Simulation summary

Calculations on the S_Si defect in 2H-SiC with the study of a defect in HSE06 (on r2SCAN's structures) yield an EC − ED (HSE06) of 1.13 eV, a defect acceptor charge transition level (CTL) relative to EV from the HSE06 hybrid functional of 2.91 eV and a distance of the deepest charge transition level from the closer band edge, calculated with HSE06 of 1.23 eV.
With DFT (r2SCAN), we obtain for the (113) surface plane of Fe3Al2Si4 in Cmcm, orthorhombic (nonmagnetic calculation) a work function Φ of 4.57 eV.
Calculations on MgCd2S3 in Cmc21, orthorhombic with hybrid DFT (HSE06) yield a theoretical energy gap of 2.93 eV.
Calculations on Zr2TcAu in Fm-3m, cubic with DFT (r2SCAN) yield a G of 33 GPa and a modulus of elasticity of 93 GPa.
Calculations on Hf2MoC3 in P-3m1 with DFT (LDA) yield a ΔHf of -0.69 eV/atom.
With DD-r2SCANH with spin-orbit coupling, we obtain for CsPt2Se3 in R-3m, rhombohedral a theoretical energy gap of 1.65 eV.
With DFT (r2SCAN), we obtain for the (10-10) surface plane of CaGa2P2 in P63/mmc, hexagonal a work function Φ of 3.53 eV.
Calculations on interstitial S in In8SbAs7 in F-43m with the study of a defect (r2SCAN+rVV10, against HSE06's band edges) yield an E_f(defect) at EF = (EV + EC)/2 for the most favorable chemical potentials of 2.20 eV and an interstitial formation energy at mid-gap (elemental reference) of 1.13 eV.